Computed values

[r²SCAN+rVV10] Be3 N5 Re1 Zn1 (Cc): formation energy per atom = -0.67 eV/atom
[r²SCAN+U] Co1 Cs2 Fe1 O6 (P21/m): calculated direct gap E_g^dir = 1.11 eV
[r2SCAN meta-GGA] Cr2 Ir2 O12 Sr3 (Pn-3m): maximum local magnetic moment = 2.02 Bohr magnetons, magnetization = 0.00 T
[r2SCAN meta-GGA] B4 Mn1 V1 (P6/mmm): net magnetization = 0.36 μ_B/atom